First-principles data

Task: estimate the PET-OMat-S (machine-learned potential) result for Fe3AlNi2 in P3m1.
Answer: elastic constant C44 83.98 GPa, Poisson's ratio (Hill average) 0.168, longitudinal speed of sound in a polycrystal 5.545 km/s, transverse speed of sound in a polycrystal 3.502 km/s and elastic Debye temperature 514.3 K

Task: estimate the PET-OMAD-S (machine-learned potential) result for Nb3W4 in R-3m.
Answer: elastic constant C44 82.12 GPa, Poisson's ratio (Hill average) 0.344, longitudinal speed of sound in a polycrystal 4.758 km/s, transverse speed of sound in a polycrystal 2.321 km/s and elastic Debye temperature 305.3 K

Q: What does PET-OMAD-S+D3(BJ) (machine-learned potential) give for ordered Ga0.2Al0.8N in R3m?
A: The elastic constant C44 is 96.65 GPa, the Poisson's ratio (Hill average) is 0.263, the Vickers hardness (empirical estimate) is 16.91 GPa, the longitudinal speed of sound in a polycrystal is 9.427 km/s, the transverse speed of sound in a polycrystal is 5.343 km/s and the elastic Debye temperature is 808.1 K.

Task: estimate the PET-OMAD-S (machine-learned potential) result for ZnMgSi2P4 in I-4.
Answer: elastic constant C44 52.66 GPa, Poisson's ratio (Hill average) 0.292, longitudinal speed of sound in a polycrystal 6.886 km/s, transverse speed of sound in a polycrystal 3.733 km/s and elastic Debye temperature 458.8 K

Task: estimate the r2SCAN result for Ru2FePd5 in I4/mmm (remark: not the ground state; doubtful).
Answer: elastic constant C44 108.4 GPa, Poisson's ratio (Hill average) 0.278, longitudinal speed of sound in a polycrystal 4.832 km/s, transverse speed of sound in a polycrystal 2.681 km/s and elastic Debye temperature 365.7 K

Q: What does PET-OMat-S (machine-learned potential) give for K2N3Br in P4/mbm?
A: The elastic constant C44 is 2.94 GPa, the Poisson's ratio (Hill average) is 0.254, the longitudinal speed of sound in a polycrystal is 3.573 km/s, the transverse speed of sound in a polycrystal is 2.053 km/s and the elastic Debye temperature is 239.5 K.

Q: What does vdW-DF2 give for ordered Zn0.4Cd0.6Te in I-4m2?
A: The elastic constant C44 is 19.72 GPa, the Poisson's ratio (Hill average) is 0.324, the longitudinal speed of sound in a polycrystal is 3.259 km/s, the transverse speed of sound in a polycrystal is 1.663 km/s and the elastic Debye temperature is 165.9 K.

Q: What does PET-OMAD-S (machine-learned potential) give for Al3BP4 in P-4m2?
A: The elastic constant C44 is 62.41 GPa, the Poisson's ratio (Hill average) is 0.275, the Vickers hardness (empirical estimate) is 7.715 GPa, the longitudinal speed of sound in a polycrystal is 8.133 km/s, the transverse speed of sound in a polycrystal is 4.534 km/s and the elastic Debye temperature is 573.4 K.

Q: What does PET-OMAD-S (machine-learned potential) give for Cd4SnSe5 in I-4?
A: The elastic constant C44 is 4.84 GPa, the Poisson's ratio (Hill average) is 0.449, the longitudinal speed of sound in a polycrystal is 3.189 km/s, the transverse speed of sound in a polycrystal is 0.970 km/s and the elastic Debye temperature is 106.2 K.

Task: estimate the HSE06 result for GaCuPdMg in F-43m.
Answer: elastic constant C44 66.45 GPa and Poisson's ratio (Hill average) 0.346

Task: estimate the PET-OMAD-S (machine-learned potential) result for Ag2BaS2 in I4/mmm.
Answer: elastic constant C44 18.94 GPa, Poisson's ratio (Hill average) 0.316, longitudinal speed of sound in a polycrystal 3.850 km/s, transverse speed of sound in a polycrystal 1.998 km/s and elastic Debye temperature 238.9 K

Q: What does SevenNet-l3i5 (machine-learned potential) give for rubidium tellurate in I4/mmm?
A: The elastic constant C44 is 15.47 GPa, the Poisson's ratio (Hill average) is 0.191, the longitudinal speed of sound in a polycrystal is 3.972 km/s, the transverse speed of sound in a polycrystal is 2.456 km/s and the elastic Debye temperature is 311.5 K.

Q: What does Stillinger-Weber (force field) give for Hg3CdS3Se in R3m?
A: The elastic constant C44 is 23.21 GPa, the Poisson's ratio (Hill average) is 0.316, the longitudinal speed of sound in a polycrystal is 3.677 km/s, the transverse speed of sound in a polycrystal is 1.909 km/s and the elastic Debye temperature is 215.3 K.

Q: What does r2SCAN give for Ni5In in P-62m (remark: doubtful)?
A: The elastic constant C44 is 57.09 GPa, the Poisson's ratio (Hill average) is 0.346, the longitudinal speed of sound in a polycrystal is 5.178 km/s, the transverse speed of sound in a polycrystal is 2.514 km/s and the elastic Debye temperature is 367.5 K.

Q: What does SevenNet-l3i5 (machine-learned potential) give for WCo4Al3 in I4/mmm?
A: The elastic constant C44 is 90.27 GPa, the Poisson's ratio (Hill average) is 0.413, the longitudinal speed of sound in a polycrystal is 5.482 km/s, the transverse speed of sound in a polycrystal is 2.112 km/s and the elastic Debye temperature is 307.6 K.

Q: What does PET-OMat-S (machine-learned potential) give for AlPtLaSi2 in I4mm?
A: The elastic constant C44 is 58.74 GPa, the Poisson's ratio (Hill average) is 0.306, the longitudinal speed of sound in a polycrystal is 4.857 km/s, the transverse speed of sound in a polycrystal is 2.570 km/s and the elastic Debye temperature is 319.5 K.

Q: What does PBEsol give for BaSrAg2As2 in P-3m1?
A: The elastic constant C44 is 30.76 GPa, the Poisson's ratio (Hill average) is 0.240, the longitudinal speed of sound in a polycrystal is 3.939 km/s, the transverse speed of sound in a polycrystal is 2.305 km/s and the elastic Debye temperature is 258.9 K.

Q: What does PET-MAD-S 1.6 (machine-learned potential) give for KLiCdS2 in P3m1?
A: The elastic constant C44 is 21.91 GPa, the Poisson's ratio (Hill average) is 0.265, the longitudinal speed of sound in a polycrystal is 4.497 km/s, the transverse speed of sound in a polycrystal is 2.544 km/s and the elastic Debye temperature is 295.1 K.

Task: estimate the PET-OMat-S (machine-learned potential) result for Ga2CoV in P4/mmm.
Answer: elastic constant C44 104.3 GPa, Poisson's ratio (Hill average) 0.316, longitudinal speed of sound in a polycrystal 5.471 km/s, transverse speed of sound in a polycrystal 2.837 km/s and elastic Debye temperature 401.1 K

Q: What does MACE-MPA-0 (machine-learned potential) give for Al4Mo2Y in I4/mmm?
A: The elastic constant C44 is 53.94 GPa, the Poisson's ratio (Hill average) is 0.274, the longitudinal speed of sound in a polycrystal is 6.472 km/s, the transverse speed of sound in a polycrystal is 3.612 km/s and the elastic Debye temperature is 460.4 K.

Q: What does HSE06 give for MgRuNiAl in F-43m?
A: The elastic constant C44 is 106.5 GPa, the Poisson's ratio (Hill average) is 0.245, the longitudinal speed of sound in a polycrystal is 6.561 km/s, the transverse speed of sound in a polycrystal is 3.815 km/s and the elastic Debye temperature is 534.7 K.

Q: What does PET-MAD-S 1.6+D3(BJ) (machine-learned potential) give for LuRb2CsI6 in R3?
A: The elastic constant C44 is 4.09 GPa, the Poisson's ratio (Hill average) is 0.377, the longitudinal speed of sound in a polycrystal is 1.830 km/s, the transverse speed of sound in a polycrystal is 0.813 km/s and the elastic Debye temperature is 73.87 K.

Q: What does PET-OMat-S (machine-learned potential) give for W3Ti2TaC3 in P3m1?
A: The elastic constant C44 is 86.54 GPa, the Poisson's ratio (Hill average) is 0.294, the longitudinal speed of sound in a polycrystal is 5.543 km/s, the transverse speed of sound in a polycrystal is 2.992 km/s and the elastic Debye temperature is 423.9 K.

Q: What does PBEsol give for Cu3Ti in Fm-3m?
A: The elastic constant C44 is 99.68 GPa and the Poisson's ratio (Hill average) is 0.373.